Simulation summary

When an O atom (bonded to 2 Ga and 1 Zn at 1.87 to 1.96 Å) in a-InGaZnO4 (low density, 5.24 g/cc) (defect-free, quenched sample 8) is calculated with DFT (r2SCAN) (remark: such values missed their lab check; a learned potential made the glass), the ¹⁷O C_Q is 4.52 MHz and the ηQ is 0.43.